BiSb3P4Se4 (P1) by TASK -> mean electron mass 0.41 electron masses
cubic Cs2SrCdCl6 (Fm-3m) by PBEsol -> mean electron mass 0.39 electron masses
tetragonal NaMgAsO4 (I-4) by PBEsol -> mean electron mass 0.48 electron masses
KAg2PTe4 (I-42m) by r2SCAN (remark: doubtful: the gap is so narrow that the bands may be inverted) -> mean electron mass 0.59 electron masses
tetragonal ZnCdGeSe4 (I-4) by r2SCAN+D3(BJ)-ATM -> mean electron mass 0.20 electron masses
HgSc2SeTe3 (P1) by vdW-DF-cx -> mean electron mass 0.43 electron masses
monoclinic ZnCdP4 (Pc) by vdW-DF-C09 -> mean electron mass 0.53 electron masses
monoclinic SrCaMg4P2As2 (Cm) by MS1 (remark: doubtful) -> mean electron mass 0.40 electron masses
HgMg3STe3 (Amm2) by r2SCAN+rVV10 -> mean electron mass 0.15 electron masses
monoclinic FrBrCl (C2/m) by AK13 (remark: doubtful) -> mean electron mass 3.89 electron masses
orthorhombic SrCaMgAsP (Cmc21) by LDA -> mean electron mass 0.31 electron masses
MgAg2SnSe4 (I-42m) by r2SCAN -> mean electron mass 0.10 electron masses
monoclinic Mg2Si2PSb2As (C2) by LDA -> mean electron mass 0.17 electron masses
monoclinic AgBO2 (silver metaborate) (C2/m) by HSE06 -> mean electron mass 0.71 electron masses
trigonal KNaTeCl6 (P312) by PBEsol (remark: doubtful) -> mean electron mass 1.70 electron masses
monoclinic W2TiS5Te (Cm) by r2SCAN+D3(BJ) (remark: doubtful: the gap is so narrow that the bands may be inverted) -> mean electron mass 1.43 electron masses